Simulation summary

formula & space group & system & functional & remark & result \\
\hline
MgGa$_{2}$ & - & (0001)-oriented film, roughly 10 angstroms thick & LDA & - & theoretical band gap 0.0 eV \\
Ta2MoCo9 & P-3m1 & (0001) surface, 6.2 Å film & r²SCAN+rVV10 & - & work function 5.1 eV \\
Zr6Sn2Ge & P-62m & - & SevenNet-0 (machine-learned potential) & - & shear modulus (Hill average) 19.78 GPa; Young's modulus (Hill average) 55.73 GPa; elastic constant C11 141.1 GPa; elastic constant C12 99.78 GPa; elastic constant C13 88.47 GPa; elastic constant C33 105.0 GPa \\
PdCuSn$_{2}$ & P$\bar{3}$m1, no. 164 & neutral Sn on the Cu site (Sn$_{\mathrm{Cu}}$), 36-atom cell, μ$_{i}$ = μ$_{i}$(pure element) & GGA-PBEsol & - & defect formation energy 1.0 eV \\
Ba$_{3}$LaFe$_{2}$O$_{9}$ & P$\bar{3}$m1, no. 164 & neutral La self-interstitial (La$_{\mathrm{i}}$), calculated in a cell of 30 atoms & GGA-PBEsol & - & largest shift of a host atom 1.345 Å \\
CaIrP & P213 & (001) surface, 6.1 Å film & r²SCAN & - & surface energy 1.4 J/m² \\
Li$_{2}$SeI$_{6}$ & R$\bar{3}$, no. 148 & two-dimensional (2D) nanosheet, 1-layer-thick film & rVV10 & - & cleavage energy 0.3 J/m² \\
TiRuSi & Pnma & Nb substituting for Ti, 1 in 8 & GGA-PBEsol & - & substitution energy 0.4 eV \\
La$_{4}$YAu$_{5}$ & P4/mmm, no. 123 & (110) surface plane, 7.8 Å thin film & GGA-PBEsol & - & surface energy 0.9 J/m² \\
Ir$_{7}$SbSi$_{10}$ & Pm, no. 6 & mid pair & r²SCAN & - & shortest distance between the two Sb atoms 3.694 Å \\
Cd$_{2}$ZnSeTe$_{2}$ & I$\bar{4}$m2, no. 119 & (100) surface plane, 8.8 Å thin film & HSE & - & mean distance to the nearest neighbour 2.626 Å; distance between the film's outermost nuclei 7.118 Å; shortest distance between two atoms 2.597 Å \\
Ca4Ir4RuAu3 & P2/m & - & PET-OMat-S (machine-learned potential) & - & energy of formation -0.4 eV per atom \\
Ta$_{3}$Mo & P2$_{1}$/m, no. 11 & (010) surface plane, 4.6 Å thin film & GGA-PBEsol & - & surface energy 2.8 J/m² \\
Ag2HgGeSe4 & I-42m & (100) surface, 14.7 Å film & optPBE-vdW & - & electron affinity 5.5 eV \\
CaCoNiGe$_{2}$ & I$\bar{4}$m2, no. 119 & (100) surface plane, 7.9 Å thin film & HSE & - & density of states within about 0.2 eV of the Fermi level 0.326 states/eV per atom; spin polarisation near the Fermi level 35.59 %; largest spin moment on one atom 1.786 μB \\
BaNiO2 & - & (100) slab, about 14 Å thick, with S for the outermost O & vdW-DF-cx & doubtful & electron affinity 3.5 eV \\
MgScCuZn & F$\bar{4}$3m, no. 216 & (110) surface plane, 9.0 Å thin film & r²SCAN & - & mean distance to the nearest neighbour 2.686 Å; distance between the film's outermost nuclei 7.102 Å; shortest distance between two atoms 2.629 Å \\
PtAs & P$\bar{3}$m1, no. 164 & Pt-site Ni (Ni$_{\mathrm{Pt}}$), site fraction 1/18 & r²SCAN & - & density of states within about 0.4 eV of the Fermi level 0.390 states/eV per atom \\
YFeAl4 & Pmma & (001) surface, 20.0 Å film & r²SCAN+rVV10 & - & density of states within about 0.2 eV of the Fermi level 0.495 states/eV per atom \\
WMn$_{2}$Ga & Fm$\bar{3}$m, no. 225 & (110) surface plane, 4.1 Å thin film & mBEEF & doubtful: it includes the strain energy of another functional's geometry & surface energy 1.8 J/m² \\
Fe$_{2}$Pd$_{3}$Ni & - & (100)-oriented film, ~12 Å slab cut parallel to {112} of the tetragonal parent structure, with Co occupying the outermost Fe sites & GGA-PBEsol & - & net moment 1.2 μB per atom \\
RuIr$_{2}$Co & I$\bar{4}$m2, no. 119 & - & GGA-PBEsol & - & density of states within about 0.4 eV of the Fermi level 1.234 states/eV per atom; shear modulus (Hill average) 211.1 GPa; Young's modulus (Hill average) 527.5 GPa; elastic constant C11 552.4 GPa; elastic constant C12 253.9 GPa; elastic constant C13 243.0 GPa \\
NbMoSe$_{4}$ & C2/m, no. 12 & - & mBEEF & - & theoretical band gap 0.0 eV \\
Al$_{6}$C$_{3}$N$_{2}$ & R$\bar{3}$m, no. 166 & Al-site Ti (Ti$_{\mathrm{Al}}$) (next to 1 N), site fraction 1/24 & TM & doubtful: it includes the strain energy of another functional's geometry & substitution energy 0.1 eV \\